Simulation summary

An O atom (bonded to 3 In; 2.91 Å from the defect) at an O vacancy (charge 0; the missing O was bonded to 2 In, 1 Ga and 1 Zn; nearest metals Ga at 1.6 Å, In at 1.9 Å, Zn at 2.0 Å, In at 2.3 Å and In at 3.6 Å) in amorphous InGaZnO4 (cooled at 270 K/ps) was studied in LAK on r2SCAN geometries (remark: such values missed their lab check; a learned potential made the glass), where its quadrupole coupling C_Q of ¹⁷O equals 3.57 MHz.